The (10-14) surface of ScTiO (P-3m1) was studied in r2SCAN, where its work function φ equals 3.28 eV.